First-principles data

[RPBE//rev-vdW-DF2] HCOOH* → COOH* + H* on Rh(111) precovered with 6.0 Cl/nm², A = 1.01 nm² (remark: any barrier to entering the layer is left out): TS energy vs. gas-phase reactant = 0.81 eV
[RPBE//rev-vdW-DF2] reaction Al(EtCp)I2* → AlI2* + (EtCp)* on Al/Co-terminated CoAl(110) (remark: the program warned about an electronic state; the barrier may be far too high, as the path may not begin at the reactant's lowest pose): TS energy vs. gas-phase reactant = -0.30 eV
[r2SCAN+rVV10//rev-vdW-DF2] splitting of surface-bound HCOOH into surface-bound CHOH and O on the molybdenum (110) surface already carrying 2.3 cyclopentadienyl ligands per square nanometer, A = 1.75 nm² (remark: the same calculation in rev-vdW-DF2 missed its lab check on clean surfaces' barriers; the barrier may be too high, as the path starts above the reactants' lowest state; any barrier to entering the layer is left out): TS energy vs. gas-phase reactant = -1.38 eV
[RPBE//rev-vdW-DF2] hydrogen transfer to the surface (Si₂H₆* → SiH₃SiH₂* + H*) on tetragonal MoSi₂(112) with Si termination and an initial Si adatom density of 16.9 nm⁻², A = 1.24 nm² (remark: the layer has a lower arrangement that the search missed; the surface itself rearranges; counts from the reactant's rearranged layer): TS energy vs. gas-phase reactant = 0.73 eV
[optB88-vdW//rev-vdW-DF2] reaction Cu(acac)2* → Cu(CH3C(O)CHC(CH2)O)(acac)* + H* on Al-terminated θ-CuAl2(001) precovered with 15.9 Al per nm², 1.83 nm² cell, acac: acetylacetonate (remark: the same calculation in rev-vdW-DF2 missed its lab check on clean surfaces' barriers): TS energy vs. gas-phase reactant = -3.23 eV
[RPBE//rev-vdW-DF2] reaction Co(acac)3* → Co(acac)2* + acac* on Si-terminated CoSi2(111), acac: acetylacetonate (remark: DFT didn't follow the whole path): TS energy vs. gas-phase reactant = 1.59 eV
[r2SCAN+rVV10//rev-vdW-DF2] HF(ads) → F(ads) + H(ads) over Ru(0001) at 3.9 nm⁻² CO precoverage, A = 1.02 nm² (remark: the same calculation in rev-vdW-DF2 missed its lab check on clean surfaces' barriers; any barrier to entering the layer is left out): TS energy vs. gas-phase reactant = 0.00 eV
[r2SCAN+rVV10//rev-vdW-DF2] the reaction C6H6* → cyclo[CCHCHCHCHCH]* + H* on Si-terminated C54-TiSi2(111) precovered with 18.4 Si per nm², 1.36 nm² cell (remark: the same calculation in rev-vdW-DF2 missed its lab check on clean surfaces' barriers; the surface itself rearranges; the layer rearranges into a lower form than its reference; the layer is metastable; only an estimate, as no saddle converged): TS energy vs. gas-phase reactant = -0.11 eV